Computed values

According to SOGGA, AlZn₂Y (#38) has a density of states within about 0.2 eV of the Fermi level of 0.354 states/eV per atom.
According to r2SCAN-L, GaInCa₂As₂ (#99) (P = 3 GPa) has a density of states within about 0.2 eV of the Fermi level of 0.289 states/eV per atom.
According to HSE06 hybrid DFT, Hg₂SeTe (#59) (lattice parameters set to Sn₂SeTe values) (remark: doubtful) has a density of states within about 0.2 eV of the Fermi level of 0.467 states/eV per atom.
At the mBEEF level, WNbS2Se2 (P3m1) shows a density of states within about 0.2 eV of the Fermi level of 0.467 states/eV per atom.
According to M06-SX, PbTa₂ (#139) (-3.6% (110) biaxial strain, out-of-plane dimension fixed) has a density of states within about 0.2 eV of the Fermi level of 0.231 states/eV per atom and a mean Fermi velocity of 7.794 10⁵ m/s.
According to DFT (PBEsol), W3Pd (Pm-3n) has a density of states within about 0.2 eV of the Fermi level of 0.913 states/eV per atom, a shear modulus (Hill average) of 104.2 GPa, a Young's modulus (Hill average) of 280.0 GPa, an elastic constant C11 of 579.7 GPa, an elastic constant C12 of 159.2 GPa and an elastic constant C44 of 62.39 GPa.
According to WC, Au₂LiSi (#225) has a density of states within about 0.2 eV of the Fermi level of 0.267 states/eV per atom, a mean Fermi velocity of 9.406 10⁵ m/s, a shear modulus (Hill average) of 34.87 GPa, a Young's modulus (Hill average) of 95.06 GPa, an elastic constant C11 of 136.2 GPa and an elastic constant C12 of 105.3 GPa.
At the HSE06 hybrid DFT level, HfRh (Cmcm) shows a density of states within about 0.2 eV of the Fermi level of 0.453 states/eV per atom and a mean Fermi velocity of 5.075 10⁵ m/s.
According to HISS+SOC, Hf3Ru2Pd (P4/mmm) has a density of states within about 0.2 eV of the Fermi level of 0.445 states/eV per atom.
According to HSE12, Sn₄Cu₂In (#166) ((112̄0)-plane biaxial strain: +1%) has a density of states within about 0.2 eV of the Fermi level of 0.318 states/eV per atom, an energy relative to the unstrained cell of 1.186 meV/atom and a mean in-plane stress, positive in tension of 0.566 GPa.
At the MS2 level, dhcp Pd (remark: doubtful) shows a density of states within about 0.2 eV of the Fermi level of 2.049 states/eV per atom.
At the BEEF-vdW level, Nb7Ge (Pm-3) shows a density of states within about 0.2 eV of the Fermi level of 0.884 states/eV per atom.